First-principles data

* GeZrNbSiOx glass (Ge:Zr:Nb:Si = 44:31:18:7): r²SCAN+rVV10 (remark: a learned potential made the glass) specific heat capacity in the harmonic approximation at 500 K 0.593 J/(g K), specific heat capacity in the harmonic approximation at 600 K 0.618 J/(g K)
* SnSiZrInOx glass (Sn:Si:Zr:In = 42:24:20:14): r²SCAN+rVV10 (remark: a learned potential made the glass) specific heat capacity in the harmonic approximation at 500 K 0.520 J/(g K), specific heat capacity in the harmonic approximation at 600 K 0.541 J/(g K)
* HfLaTaSrOx glass (Hf:La:Ta:Sr = 40:25:23:12): r²SCAN+rVV10 (remark: a learned potential made the glass) specific heat capacity in the harmonic approximation at 100 K 0.138 J/(g K), specific heat capacity in the harmonic approximation at 150 K 0.197 J/(g K), specific heat capacity in the harmonic approximation at 200 K 0.241 J/(g K), specific heat capacity in the harmonic approximation at 250 K 0.274 J/(g K), specific heat capacity in the harmonic approximation at 300 K 0.297 J/(g K), specific heat capacity in the harmonic approximation at 400 K 0.327 J/(g K)
* glassy Co–Nb–B (71 at.% Co, 13 at.% Nb and 16 at.% B): r2SCAN meta-GGA (remark: a learned potential made the glass) specific heat capacity in the harmonic approximation at 100 K 0.213 J/(g K), specific heat capacity in the harmonic approximation at 150 K 0.297 J/(g K), specific heat capacity in the harmonic approximation at 200 K 0.345 J/(g K), specific heat capacity in the harmonic approximation at 250 K 0.374 J/(g K), specific heat capacity in the harmonic approximation at 300 K 0.393 J/(g K), specific heat capacity in the harmonic approximation at 400 K 0.415 J/(g K)
* amorphous As38Se37Te25: r²SCAN+rVV10 (remark: a learned potential made the glass) specific heat capacity in the harmonic approximation at 500 K 0.274 J/(g K), specific heat capacity in the harmonic approximation at 600 K 0.275 J/(g K)
* titanium silicon hafnium oxide glass (Ti0.67Si0.21Hf0.12O2): r²SCAN+rVV10 (remark: a learned potential made the glass) specific heat capacity in the harmonic approximation at 100 K 0.207 J/(g K), specific heat capacity in the harmonic approximation at 150 K 0.332 J/(g K), specific heat capacity in the harmonic approximation at 200 K 0.433 J/(g K), specific heat capacity in the harmonic approximation at 250 K 0.511 J/(g K), specific heat capacity in the harmonic approximation at 300 K 0.571 J/(g K), specific heat capacity in the harmonic approximation at 400 K 0.653 J/(g K)
* Ge–Si–Se glass (34 at.% Ge, 31 at.% Si and 35 at.% Se): r²SCAN+rVV10 (remark: a learned potential made the glass) specific heat capacity in the harmonic approximation at 100 K 0.226 J/(g K), specific heat capacity in the harmonic approximation at 150 K 0.290 J/(g K), specific heat capacity in the harmonic approximation at 200 K 0.329 J/(g K), specific heat capacity in the harmonic approximation at 250 K 0.352 J/(g K), specific heat capacity in the harmonic approximation at 300 K 0.367 J/(g K), specific heat capacity in the harmonic approximation at 400 K 0.384 J/(g K)
* W-doped In2O3 glass (9 cation % W): r²SCAN+rVV10 (remark: a learned potential made the glass) specific heat capacity in the harmonic approximation at 500 K 0.405 J/(g K), specific heat capacity in the harmonic approximation at 600 K 0.417 J/(g K)
* Si–C–O–H glass (11 at.% Si, 59 at.% C, 10 at.% O and 20 at.% H, 2.711 g/cc): r²SCAN+rVV10 (remark: a learned potential made the glass; the glass is under strong stress) specific heat capacity in the harmonic approximation at 100 K 0.154 J/(g K), specific heat capacity in the harmonic approximation at 150 K 0.303 J/(g K), specific heat capacity in the harmonic approximation at 200 K 0.461 J/(g K), specific heat capacity in the harmonic approximation at 250 K 0.617 J/(g K), specific heat capacity in the harmonic approximation at 300 K 0.766 J/(g K), specific heat capacity in the harmonic approximation at 400 K 1.03 J/(g K)
* amorphous Ta55Hf27Zr10Nb8 oxide: r²SCAN+rVV10 (remark: a learned potential made the glass) specific heat capacity in the harmonic approximation at 500 K 0.362 J/(g K), specific heat capacity in the harmonic approximation at 600 K 0.375 J/(g K)
* Ge–Sb–S glass (25 at.% Ge, 18 at.% Sb and 57 at.% S): r²SCAN+rVV10 (remark: a learned potential made the glass) specific heat capacity in the harmonic approximation at 500 K 0.412 J/(g K), specific heat capacity in the harmonic approximation at 600 K 0.417 J/(g K)
* Si-O-N glass (N/(N+O) = 0.38): r²SCAN+rVV10 (remark: a learned potential made the glass; the cells have voids) specific heat capacity in the harmonic approximation at 100 K 0.209 J/(g K), specific heat capacity in the harmonic approximation at 150 K 0.362 J/(g K), specific heat capacity in the harmonic approximation at 200 K 0.497 J/(g K), specific heat capacity in the harmonic approximation at 250 K 0.613 J/(g K), specific heat capacity in the harmonic approximation at 300 K 0.712 J/(g K), specific heat capacity in the harmonic approximation at 400 K 0.863 J/(g K)
* SbSe glass (atomic ratio Sb:Se = 40:60): r²SCAN+rVV10 (remark: a learned potential made the glass) specific heat capacity in the harmonic approximation at 100 K 0.200 J/(g K), specific heat capacity in the harmonic approximation at 150 K 0.229 J/(g K), specific heat capacity in the harmonic approximation at 200 K 0.241 J/(g K), specific heat capacity in the harmonic approximation at 250 K 0.247 J/(g K), specific heat capacity in the harmonic approximation at 300 K 0.251 J/(g K), specific heat capacity in the harmonic approximation at 400 K 0.255 J/(g K)
* Si-Sr-La-O-N glass (cation ratio Si:Sr:La = 59:24:17, N/(N+O) = 0.34): r²SCAN+rVV10 (remark: a learned potential made the glass) specific heat capacity in the harmonic approximation at 100 K 0.205 J/(g K), specific heat capacity in the harmonic approximation at 150 K 0.300 J/(g K), specific heat capacity in the harmonic approximation at 200 K 0.377 J/(g K), specific heat capacity in the harmonic approximation at 250 K 0.439 J/(g K), specific heat capacity in the harmonic approximation at 300 K 0.489 J/(g K), specific heat capacity in the harmonic approximation at 400 K 0.562 J/(g K)
* C:H glass (16 at.% H, 2.822 g/cc): r²SCAN+rVV10 (remark: a learned potential made the glass; the glass is under strong stress) specific heat capacity in the harmonic approximation at 500 K 1.30 J/(g K), specific heat capacity in the harmonic approximation at 600 K 1.51 J/(g K)
* amorphous Fe59P23Si18: r2SCAN meta-GGA (remark: a learned potential made the glass) specific heat capacity in the harmonic approximation at 100 K 0.245 J/(g K), specific heat capacity in the harmonic approximation at 150 K 0.356 J/(g K), specific heat capacity in the harmonic approximation at 200 K 0.421 J/(g K), specific heat capacity in the harmonic approximation at 250 K 0.461 J/(g K), specific heat capacity in the harmonic approximation at 300 K 0.485 J/(g K), specific heat capacity in the harmonic approximation at 400 K 0.512 J/(g K)